Compound	Space group	Case	Theory	Remark	Result
Y2Sc3AlN6	Pm	neutral Al-on-Y antisite (site 2 of 2), 24-atom cell, from the pure elements	DFT-LDA	doubtful: it includes the strain energy of another functional's geometry	E_form 2.0 eV
V2RhPd2 intermetallic	I4/mmm	-	r²SCAN+SOC	-	density of states within about 0.2 eV of the Fermi energy 0.695 states/eV per atom
Hf2Mn3Fe intermetallic	-	(10-10)-cut slab, ~12 Å thick, indexed on the ordered crystal's axes, outermost Mn replaced by Ti	BLYP	-	WF 2.8 eV
La3GaO (lanthanum gallium oxide)	P4/mmm	(110) surface, 8.0 Å slab	r2SCAN meta-GGA	-	density of states within about 0.2 eV of the Fermi energy 0.699 states/eV per atom
HfPd4In3 intermetallic	I4/mmm	neutral indium-on-palladium antisite, 32 atoms/cell	OFR2	-	density of states within about 0.4 eV of the Fermi energy 0.350 states/eV per atom
LaRh6In5	Cmmm	-	r2SCAN meta-GGA	-	volume 17 Å3/atom
Ta2MoFe intermetallic	Fm-3m	-	HSE06 hybrid DFT	doubtful	Fermi-surface average of v_F 5.018 10⁵ m/s
B2 CuPd	-	hafnium substitutional on palladium, substitution level 1/16	DFT (PBEsol)	doubtful: the average over energy may be far from the value at the Fermi level itself, and can even change the other way	density of states within about 0.4 eV of the Fermi energy 0.476 states/eV per atom
Pt6Sr2BSb	R-3m	gallium substitutional on boron, substitution level 1/4	r2SCAN meta-GGA	doubtful	substitution energy E_sub 1.0 eV
H6AlO4I	C2/c	Si substituting for Al, 1 in 4	DFT-LDA	doubtful: it includes the strain energy of another functional's geometry	substitution energy E_sub 3.9 eV
half-Heusler PtTiGe	-	ruthenium substitutional on titanium, substitution level 1/8	r²SCAN+rVV10	-	theoretical largest energy gap near the Fermi level 0.211 eV; theoretical gap between the highest occupied and lowest unoccupied levels 0.000 eV
FeNbGe2	P4/nmm	(100) surface, 5.4 Å film	HSE06 hybrid DFT	doubtful	WF 4.3 eV
CaPd6In6 intermetallic	C2/m	neutral palladium vacancy (site 2 of 2), 26 atoms/cell	HSEsol	-	density of states within about 0.4 eV of the Fermi energy 0.394 states/eV per atom
SrMgSi	Pnma	-	HSE12s	-	theoretical bandgap energy 0.3 eV
Ba2CaMg3	P4/mmm	neutral B interstitial, 24-atom cell, from the pure elements	DFT (PBEsol)	-	E_form 1.7 eV
Al2InB2As5	Cm	-	r2SCAN meta-GGA	-	effective mass of electrons 0.33 mₑ
La2Cu3Al intermetallic	P6_3/mmc	(10-10) surface, 9.6 Å slab	HSE06 hybrid DFT	-	WF 2.2 eV
La2ScPd4Sb3 (lanthanum scandium palladium antimonide)	C222	-	HSE06 hybrid DFT	-	density of states within about 0.4 eV of the Fermi energy 0.376 states/eV per atom
Co3Pt5	P4/mmm	-	MEAM (force field)	-	softest optical mode frequency at q = 0 (negative if unstable) 53.33 cm⁻¹
Al8Sb3P5	C2	-	HSE06 hybrid DFT	-	D_calc 3.101 g/cm^3; average nearest-neighbor distance 2.425 Å; a-axis lattice constant 12.82 Å; lattice parameter b 9.765 Å; lattice constant c 8.132 Å; conventional-cell β 129.2 degrees
MgCo6GaC2 (magnesium cobalt gallium carbide)	Fm-3m	neutral magnesium vacancy, 40-atom supercell, referenced to the pure elements	HSE06 hybrid DFT	doubtful: it includes the strain energy of another functional's geometry	E_form 2.2 eV
Mg8La intermetallic	I4/mmm	(110) surface, 6.8 Å slab	r2SCAN meta-GGA	-	density of states within about 0.2 eV of the Fermi energy 0.530 states/eV per atom
ScInGa2O6 (scandium indium gallium oxide)	Cm	-	HSE06 hybrid DFT	-	theoretical largest energy gap near the Fermi level 3.819 eV; theoretical gap between the highest occupied and lowest unoccupied levels 3.819 eV
Hf2NbAg	P4/mmm	-	r²SCAN+D3(BJ)-ATM+SOC	-	density of states within about 0.4 eV of the Fermi energy 0.975 states/eV per atom
TiTa2NbC4	P4mm	(110) surface, 11.0 Å film	HSE06 hybrid DFT	-	density of states within about 0.2 eV of the Fermi energy 0.276 states/eV per atom
TiCrIr6 intermetallic	P-6m2	neutral carbon interstitial defect, 24-atom supercell, referenced to the pure elements	optPBE-vdW	doubtful: it includes the strain energy of another functional's geometry	E_form 2.5 eV
Sc5Te8 (scandium telluride)	C2/m	selenium substitutional on tellurium (site 2 of 3), substitution level 1/16	HSE06 hybrid DFT	doubtful: it includes the strain energy of another functional's geometry	substitution energy E_sub -0.7 eV
HfZrAg intermetallic	I4mm	(110) surface, 4.5 Å slab	DFT (PBEsol)	-	surface formation energy 1.8 J/m2
BGO (Bi4Ge3O12)	-	tantalum substitutional on bismuth, substitution level 1/8	DFT-LDA	doubtful: the moment doesn't fit the electron count, so bands are partly filled on this k-mesh	net spin magnetic moment per cell 0.665 μ_B; largest on-site spin moment 0.113 μ_B
YCo2BGe	-	(100) film, about 7 Å thick (on the ordered crystal's own axes), with Cu for the outermost Co	HSE06 hybrid DFT	-	WF 3.4 eV
Pd2GdSiGe	Cmcm	-	BEEF-vdW	-	total magnetic moment per atom 1.4 Bohr magnetons per atom
LaSc2In3 intermetallic	P4/mmm	(110) surface, 10.2 Å slab	r2SCAN meta-GGA	-	density of states within about 0.2 eV of the Fermi energy 0.713 states/eV per atom